transition-state theory on rev-vdW-DF2 with r²SCAN+rVV10's prefactor predicts that a single Ta adatom on bare AlN(10-10) (remark: the same calculation in r2SCAN+rVV10 missed its lab check on barriers; assumes that the spin changes freely along the path) has a rate per path of hopping in the second easiest direction (25 °C) of 9e-43 s⁻¹, a rate per path of hopping in the second easiest direction (100 °C) of 1.1e-31 s⁻¹, a rate per path of hopping in the second easiest direction (250 °C) of 5e-19 s⁻¹ and a rate per path of hopping in the second easiest direction (400 °C) of 5.2e-12 s⁻¹.

transition-state theory on PBEsol with r²SCAN+rVV10's prefactor gives a single Ru adatom on Cu(110) under 3% of biaxial compression (remark: not checked against measurements; the adatom is metastable, as it's lower once it enters or rearranges the surface) a rate per path of hopping in the second easiest direction (25 °C) of 2.7e-26 s⁻¹, a rate per path of hopping in the second easiest direction (100 °C) of 1.3e-18 s⁻¹, a rate per path of hopping in the second easiest direction (250 °C) of 7.9e-10 s⁻¹ and a rate per path of hopping in the second easiest direction (400 °C) of 5.7e-05 s⁻¹.

transition-state theory on rev-vdW-DF2 with r²SCAN+rVV10's prefactor predicts that a single Rh atom adsorbed on W(110) precovered with a (2×1) half monolayer of O in threefold hollows (remark: the same calculation in r2SCAN+rVV10 missed its lab check on barriers; the adatom is metastable, as it's lower once it enters or rearranges the surface; the prefactor is assumed, and may be tenfold off) has a rate per path of hopping in the second easiest direction (25 °C) of 3.7e-15 s⁻¹, a rate per path of hopping in the second easiest direction (100 °C) of 9.3e-10 s⁻¹, a rate per path of hopping in the second easiest direction (250 °C) of 0.0013 s⁻¹ and a rate per path of hopping in the second easiest direction (400 °C) of 3.4 s⁻¹.

transition-state theory on rev-vdW-DF2 with r²SCAN+rVV10's prefactor gives an isolated Ir adatom on the bare GaN(10-10) surface (remark: the same calculation in r2SCAN+rVV10 missed its lab check on barriers; assumes that the spin changes freely along the path) a rate per path of hopping in the second easiest direction (25 °C) of 2.5e-17 s⁻¹, a rate per path of hopping in the second easiest direction (100 °C) of 1.8e-11 s⁻¹, a rate per path of hopping in the second easiest direction (250 °C) of 8.7e-05 s⁻¹ and a rate per path of hopping in the second easiest direction (400 °C) of 0.44 s⁻¹.

transition-state theory on RPBE with r²SCAN+rVV10's prefactor gives an isolated Al adatom on the bare NiAl(110) surface (remark: the same calculation in r2SCAN+rVV10 missed its lab check on barriers) a rate per path of hopping in the second easiest direction (25 °C) of 8200 s⁻¹, a rate per path of hopping in the second easiest direction (100 °C) of 460000 s⁻¹, a rate per path of hopping in the second easiest direction (250 °C) of 4.5e+07 s⁻¹ and a rate per path of hopping in the second easiest direction (400 °C) of 5.7e+08 s⁻¹.

transition-state theory on rev-vdW-DF2 with r²SCAN+rVV10's prefactor gives a single Mo adatom on bare NiSi(010), in the setting Pnma, whose b is the shortest axis (remark: the same calculation in r2SCAN+rVV10 missed its lab check on barriers; probably depends on the cell's size; the thin slab distorts; the surface is metastable, as it has a lower form) a rate per path of hopping in the second easiest direction (25 °C) of 3.2e-38 s⁻¹, a rate per path of hopping in the second easiest direction (100 °C) of 5e-28 s⁻¹, a rate per path of hopping in the second easiest direction (250 °C) of 2e-16 s⁻¹ and a rate per path of hopping in the second easiest direction (400 °C) of 5.6e-10 s⁻¹.